Calculated properties

With HSE06@PBE, we obtain for the point defect $\mathrm{Sn_{i}}$[0] in SnC (space group P3m1) (periodic cell with 30 atoms) a calculated largest spacing between adjacent energy levels near the Fermi level of 0.677 eV and a calculated ε(lowest unoccupied) − ε(highest occupied) of 0.677 eV.
With PET-MAD-S 1.6 (machine-learned potential), we obtain for a neutral vanadium antisite on the Al site in Al$_3$VZr$_2$ (space group R$\bar{3}$m) (pure-element reservoirs, 24-atom supercell) a formation enthalpy of 1.00 eV.
Calculations on Zn substituting for Ga in TiPt2Ga (space group Pmmn) (1 in 8) with DFT-HSE06 yield a DOS near E$_F$ (about ±0.4 eV) of 0.384 states/eV per atom.
Calculations on NiPd (space group P3m1) with SevenNet-l3i5 (machine-learned potential) yield an enthalpy of formation of 0.09 eV per atom.
With DFT-PBEsol, we obtain for Ru$_2$TiTa (space group P4/mmm) a DOS near E$_F$ (about ±0.4 eV) of 1.091 states/eV per atom and a ΔE$_{mix}$ vs. Pm$\bar{3}$m TiRu and Pm$\bar{3}$m TaRu of -20.74 meV atom⁻¹.
Calculations on the (100) surface plane of La$_4$SSe$_5$ (space group Immm) (thickness t = 4.3 Å) with DFT-HSE06 yield a calculated smallest valence-to-conduction band gap at the same k-point of 3.298 eV.
Calculations on the point defect $\mathrm{V_{Fr}}$[0] in CuFrCl$_3$ (space group C2/c) (periodic cell with 30 atoms) with DFT-r2SCAN yield a calculated largest spacing between adjacent energy levels near the Fermi level of 3.652 eV and a calculated ε(lowest unoccupied) − ε(highest occupied) of 0.000 eV.
With DFT-r2SCAN, we obtain for the (100) surface of CoAlGe (space group P4/nmm) (5.8 Å film) a DOS near E$_F$ (about ±0.2 eV) of 0.551 states/eV per atom, a spin polarisation in the vicinity of the Fermi level of -32.24 % and a maximum local spin moment of 0.687 μB.